First-principles data

When a Zn atom (bonded to 4 O; 3.83 Å from the defect) at an O vacancy (charge +2; the missing O was bonded to 2 In and 2 Zn; nearest metals Zn at 2.0 Å, In at 2.4 Å, Zn at 2.6 Å, In at 2.9 Å and Zn at 3.3 Å) in amorphous In-Zn mixed oxide with a molar In-to-Zn ratio of 1:5 is calculated with HSE06 on r²SCAN geometries (remark: such values missed their lab check; a learned potential made the glass), the quadrupole coupling C_Q of ⁶⁷Zn is 20.9 MHz. When the S interstitial in Si2 Ti1 in Cmcm (under 1 bar of S2, if no compound forms) is calculated with r²SCAN (remark: not checked against measurements), the log10 of the solubility in S atoms per host atom (100 °C) is -63.6, the log10 of the solubility in S atoms per host atom (400 °C) is -37.5 and the log10 of the solubility in S atoms per host atom (800 °C) is -25.3. We ran rev-vdW-DF2 on Nb in place of one Al atom 2.1 Å below the Al/Ni-terminated NiAl(110) surface and found that its height of Nb above the clean surface's top atoms is -2.03 Å, its displacement of Nb from the lattice site is 0.10 Å, its distance from Nb to the nearest Ni is 2.44 Å, its distance from Nb to the nearest Al is 2.91 Å, its Bader charge of Nb is 0.97 e and its largest displacement of a host atom is 0.12 Å. When interstitial O near the interface of SiO2 on Si0.5Ge0.5(001) strained to Si (2.4 Å into the amorphous SiO2 from interface 1, bonded to 2 Si at charge 0, bonded to 2 Si at charge -2) is calculated with r²SCAN (remark: one site in one model; includes a wider rearrangement of the stack; the defect moves or rebonds away from this site; not converged with the cell's size; its depth differs with its charge; the same calculation in HSE06 missed its lab check), the effective correlation energy U (charge -1) is -1.15 eV. We ran rev-vdW-DF2 on CH2CH2I adsorbed on Mo(110) precovered with 10.7 O per nm² (1.12 nm² cell) (remark: this method missed its lab check on clean surfaces; the layer rearranges into a higher form than its reference, and a lower one may exist; the layer has a lower arrangement that the search missed) and found that its formation energy (against CH4(g), HI(g) and H2(g)) is 0.84 eV. When the recoil ejection of S from the surface of rearranged form of bare monoclinic HfO2(001), then modified (O replaced by S: 0.9 per nm²) (kick along the outward normal to the S atom, which has 3 S-Hf bonds to the surface and is outermost, 1.06 nm² cell at 0 K, one trajectory after a recoil of 8.566 eV) is calculated with r²SCAN molecular dynamics, the force pulling the S back (at 7.62 fs) is 2.71 eV/Å, the force pulling the S back (at 15.91 fs) is 3.88 eV/Å, the force pulling the S back (at 23.9 fs) is 3.83 eV/Å, the force pulling the S back (at 35.81 fs) is 2.88 eV/Å, the force pulling the S back (at 51.76 fs) is 1.05 eV/Å and the force pulling the S back (at 69.76 fs) is 0.74 eV/Å. When the aqueous cleavage of the B-N bond of B(NH2)2-NHB(NH2)2 (a cluster model of boron nitride) by HF with H3O⁺ (3 further explicit waters, etchant at 1 mol/L, its parts already together, associative path) is calculated with r²SCAN-D4/SMD//B3LYP-D4 (remark: this method missed its lab check), the Gibbs energy of the reactant complex relative to the separated reactants (25 °C) is -45.0 kJ/mol, the Gibbs energy of the first transition state relative to the separated reactants (B-F forms, 25 °C) is -20.1 kJ/mol, the Gibbs energy of the first intermediate relative to the separated reactants (adduct, 25 °C) is -71.3 kJ/mol, the Gibbs energy of the second transition state relative to the separated reactants (H transfer, 25 °C) is -73.0 kJ/mol, the Gibbs energy of the second intermediate relative to the separated reactants (adduct, 25 °C) is -103.2 kJ/mol and the Gibbs energy of the third intermediate relative to the separated reactants (adduct, 25 °C) is -63.0 kJ/mol. When a C atom (in a molecule with no bond to the surface; bonded to 3 H and Si; one of 2 alike) of intact adsorbed SiMe2(NMe2)2 on hydroxylated alpha-phase Al2O3 (0001) with 15.3 × 10¹⁴ bridging OH groups per cm² (coverage 0.73 per nm²) is calculated with HSE06 ΔSCF on r²SCAN+rVV10 geometries (remark: not checked against measurements), the core-level C 1s binding-energy shift (relative to C bonded to 3 H and Si in gaseous SiMe2(NMe2)2) is -0.64 eV. When an O atom (bonded to 4 In; 3.05 Å from the defect) at an O vacancy (charge 0; the missing O was bonded to 3 In and 1 Zn; nearest metals In at 2.0 Å, In at 2.2 Å, In at 2.5 Å, Zn at 3.3 Å and In at 3.5 Å) in amorphous In-Zn oxide (In:Zn = 5:1) is calculated with r²SCAN (remark: such values missed their lab check; a learned potential made the glass; it may ionize in a larger cell), the quadrupole coupling C_Q of ¹⁷O is 2.05 MHz and the field-gradient asymmetry η is 0.32. When the transition structure for the gas-phase insertion reaction between RhH(CO)4 and SiHCl to give Rh(SiH2Cl)(CO)4 (singlet path) is calculated with ωB97X-D3(BJ), the Rh-H distance (breaking bond) is 1.96 Å, the Rh-H Mayer bond order (breaking bond) is 0.29, the Rh-Si distance (forming bond) is 2.70 Å, the Rh-Si Mayer bond order (forming bond) is 0.53, the Si-H distance (forming bond) is 1.56 Å and the Si-H Mayer bond order (forming bond) is 0.64. When a rearranged form of bare β-Si3N4(0001), after adsorbing 5.3 H per nm² (1.50 nm² cell) is calculated with HSE06//r²SCAN+rVV10 (remark: a rebuilt layer, which a real surface needn't reach), the highest occupied level of the slab's upper half (relative to vacuum) is -6.10 eV and the lowest unoccupied level of the slab's upper half (relative to vacuum) is -1.20 eV. When the surface step AlH3Cl* + ZrCl3* → ZrHCl3* + AlH2Cl* at the Al-terminated (110) facet of D0_23-type ZrAl3 is calculated with optB88-vdW//rev-vdW-DF2 (remark: this method puts whole depositions too far uphill), the reaction energy (each species adsorbed separately) is -0.86 eV.